Calculations on hexagonal Ca$_{3}$RhIn$_{3}$Ge$_{2}$ (calcium rhodium indium germanide) [P$\bar{6}$2m] with HSE06 yield a calculated band gap of 0.00 eV.
Calculations on Pb$_\text{Sn}$ (site 2 of 2) in monoclinic MgSn$_{4}$Te$_{5}$ (magnesium tin telluride) [C2/m] (1 in 12) with PBEsol yield a substitution energy of -0.16 eV.
With HSEsol, we obtain for Mn2Ni4Zn3 [C2/m] a calculated band gap of 0.00 eV.
Calculations on the (100) tetragonal SnNiRhLaAs surface [P4/nmm] (8.6 Å film) with HSEsol yield a density of states within about 0.2 eV of the Fermi level of 0.521 states/eV per atom.
Calculations on the (101) surface plane of tetragonal EuFe$_{2}$Si$_{2}$ (europium iron silicide) [I4/mmm] (7.3 Å film) with HSE06 (remark: doubtful: it includes the strain energy of another functional's geometry) yield a surface energy of 1.12 J/m2.
Calculations on the (010) surface of Ti3AuAl2 [Cmmm] (5.9 Å film) with r²SCAN yield a work function of 4.07 eV.
Calculations on the (100) D023 Ag$_{3}$Mg surface [I4/mmm] (10.2 Å film) with PET-MAD-S 1.6 (machine-learned potential) yield a surface energy of 1.04 J/m2.
Calculations on the (110) surface of Sr2Ni3 [Cmce] (6.7 Å film) with r2SCAN+rVV10 yield a surface energy of 1.14 J/m2.
With SevenNet-l3i5 (machine-learned potential), we obtain for V$_\text{F}^{0}$ (6-fold site) in tetragonal ZrKCs$_{2}$OF$_{5}$ [I4mm] (30-atom cell, from the pure elements) a formation energy of 4.89 eV.
Calculations on a (110) film of Sr3CaZn2 (about 8 Å thick) with BEEF-vdW yield a work function of 2.90 eV.
With LDA, we obtain for a neutral Pt vacancy in Nb2PtGa3 [P63/mmc] (36-atom cell, from the pure elements) (remark: doubtful: it includes the strain energy of another functional's geometry) a formation energy of 2.46 eV.
Calculations on Cd$_\text{Ta}$ in tetragonal Ta-Pd compound TaPd [P4/nmm] (1 in 16) with r²SCAN yield a substitution energy of 0.83 eV.
With LDA+U, we obtain for W substituting for Sc in 2H-ScCuO2 [P63/mmc] (12.5% W) a net spin moment of the cell of 3 μB and a largest spin moment on one atom of 1.792 μB.
With r2SCAN+D3(BJ)-ATM, we obtain for V$_\text{Sc}^{0}$ (next to 4 Hf, 4 Mg and 4 Sc) in tetragonal Mg-Sc-Hf compound Mg$_{3}$Sc$_{4}$Hf [P4/mmm] (32-atom cell) a density of states within about 0.4 eV of the Fermi level of 0.999 states/eV per atom.
With PBEsol, we obtain for the (100) surface of LaBS3 [P21/m] (20.1 Å film) a surface energy of 0.26 J/m2.
With PBEsol, we obtain for P$_\text{N}$ in trigonal Hf$_{6}$N$_{2}$O [P$\bar{3}$1m] (1 in 6) a substitution energy of 2.30 eV.